Computed values

Q: What does r2SCAN give for Mo$_{3}$SBr$_{3}$ (space group R-3)?
A: The bulk modulus is 18 GPa.

Q: What does r2SCAN give for Ba$_{2}$AuSn$_{16}$ (space group Fd-3m)?
A: The bulk modulus is 38 GPa.